Within PBEsol on r2SCAN geometries, amorphous Ti38B25N37 with one added Ag atom (seeded in the largest open-volume sites and relaxed, site-averaged) (remark: the same calculation in r2SCAN missed its lab check; a learned potential made the glass; single hops understate the barrier to diffusion) is found to have a smallest single-jump activation barrier of 1.29 eV and a formation energy of the saddle-point configuration of the lowest-barrier hop, with μ_Ag = E(bulk Ag) of 2.89 eV.
amorphous ZrB2 with one added Cu atom (seeded in the largest open-volume sites and relaxed, site-averaged) was studied in PBEsol on r2SCAN geometries (remark: the same calculation in r2SCAN missed its lab check; a learned potential made the glass; single hops understate the barrier to diffusion), where its smallest single-jump activation barrier equals 2.03 eV and its formation energy of the saddle-point configuration of the lowest-barrier hop, with μ_Cu = E(bulk Cu) equals 1.95 eV.
Within r²SCAN, amorphous TiN with one added Pt atom (seeded in the largest open-volume sites and relaxed, site-averaged) (remark: this method missed its lab check; a learned potential made the glass; other atoms move most in some hops; the glass settled further at some sites; single hops understate the barrier to diffusion) is found to have a smallest single-jump activation barrier of 1.75 eV and a formation energy of the saddle-point configuration of the lowest-barrier hop, with μ_Pt = E(bulk Pt) of 2.23 eV.
Within PBEsol on r2SCAN geometries, an extra Rh atom in amorphous Mo2C (relaxed from the largest voids, mean over sites) (remark: the same calculation in r2SCAN missed its lab check; a learned potential made the glass; some hops end in hardly any well; single hops understate the barrier to diffusion) is found to have a smallest single-jump activation barrier of 2.25 eV and a formation energy of the saddle-point configuration of the lowest-barrier hop, with μ_Rh = E(bulk Rh) of 2.93 eV.
amorphous Zr61Ni39 with one added Au atom (seeded in the largest open-volume sites and relaxed, site-averaged) was studied in r²SCAN (remark: this method missed its lab check; a learned potential made the glass; single hops understate the barrier to diffusion), where its smallest single-jump activation barrier equals 0.89 eV.
Within PBEsol on r2SCAN geometries, an extra Ir atom in amorphous W64B20N16 (relaxed from the largest voids, mean over sites) (remark: the same calculation in r2SCAN missed its lab check; a learned potential made the glass; other atoms move most in some hops; single hops understate the barrier to diffusion) is found to have a smallest single-jump activation barrier of 2.08 eV and a formation energy of the saddle-point configuration of the lowest-barrier hop, with μ_Ir = E(bulk Ir) of 2.16 eV.
Within PBEsol on r2SCAN geometries, amorphous TaN with one added In atom (seeded in the largest open-volume sites and relaxed, site-averaged) (remark: the same calculation in r2SCAN missed its lab check; a learned potential made the glass; single hops understate the barrier to diffusion) is found to have a smallest single-jump activation barrier of 3.64 eV and a formation energy of the saddle-point configuration of the lowest-barrier hop, with μ_In = E(bulk In) of 5.14 eV.
amorphous Ta40W35Si25 with one added Cu atom (seeded in the largest open-volume sites and relaxed, site-averaged) was studied in r²SCAN (remark: this method missed its lab check; a learned potential made the glass; other atoms move most in some hops; the glass settled further at some sites; single hops understate the barrier to diffusion), where its smallest single-jump activation barrier equals 1.24 eV and its formation energy of the saddle-point configuration of the lowest-barrier hop, with μ_Cu = E(bulk Cu) equals 1.65 eV.
amorphous Ru50Ta50 with one added W atom (seeded in the largest open-volume sites and relaxed, site-averaged) was studied in PBEsol on r2SCAN geometries (remark: the same calculation in r2SCAN missed its lab check; a learned potential made the glass; some hops end in hardly any well; single hops understate the barrier to diffusion), where its smallest single-jump activation barrier equals 1.65 eV.
Within r²SCAN, an extra Si atom in amorphous TiSi (relaxed from the largest voids, mean over sites) (remark: this method missed its lab check; a learned potential made the glass; single hops understate the barrier to diffusion) is found to have a smallest single-jump activation barrier of 0.97 eV and a formation energy of the saddle-point configuration of the lowest-barrier hop, with μ_Si = E(bulk Si) of 1.36 eV.
amorphous WN with one added Pd atom (seeded in the largest open-volume sites and relaxed, site-averaged) was studied in PBEsol on r2SCAN geometries (remark: the same calculation in r2SCAN missed its lab check; a learned potential made the glass; the glass settled further at some sites; other atoms move most in some hops; single hops understate the barrier to diffusion), where its smallest single-jump activation barrier equals 1.48 eV and its formation energy of the saddle-point configuration of the lowest-barrier hop, with μ_Pd = E(bulk Pd) equals 2.02 eV.
amorphous Ru50Ti50 with one added Ru atom (seeded in the largest open-volume sites and relaxed, site-averaged) was studied in RPBE on r2SCAN geometries (remark: the same calculation in r2SCAN missed its lab check; a learned potential made the glass; some hops don't start from their lowest state; the glass settled further at some sites; some hops end in hardly any well; single hops understate the barrier to diffusion), where its smallest single-jump activation barrier equals 0.94 eV.
an extra Rh atom in amorphous Ru50Ta50 (relaxed from the largest voids, mean over sites) was studied in PBEsol on r2SCAN geometries (remark: the same calculation in r2SCAN missed its lab check; a learned potential made the glass; other atoms move most in some hops; single hops understate the barrier to diffusion), where its smallest single-jump activation barrier equals 1.03 eV.
amorphous W2N with one added Ga atom (seeded in the largest open-volume sites and relaxed, site-averaged) was studied in PBEsol on r2SCAN geometries (remark: the same calculation in r2SCAN missed its lab check; a learned potential made the glass; some hops end in hardly any well; the glass settled further at some sites; single hops understate the barrier to diffusion), where its smallest single-jump activation barrier equals 1.05 eV and its formation energy of the saddle-point configuration of the lowest-barrier hop, with μ_Ga = E(bulk Ga) equals 1.16 eV.
amorphous WN with one added Ti atom (seeded in the largest open-volume sites and relaxed, site-averaged) was studied in RPBE on r2SCAN geometries (remark: the same calculation in r2SCAN missed its lab check; a learned potential made the glass; single hops understate the barrier to diffusion), where its smallest single-jump activation barrier equals 1.35 eV and its formation energy of the saddle-point configuration of the lowest-barrier hop, with μ_Ti = E(bulk Ti) equals -0.58 eV.
Within RPBE on r2SCAN geometries, amorphous Cu50Ta50 with one added Rh atom (seeded in the largest open-volume sites and relaxed, site-averaged) (remark: the same calculation in r2SCAN missed its lab check; a learned potential made the glass; single hops understate the barrier to diffusion) is found to have a smallest single-jump activation barrier of 1.05 eV.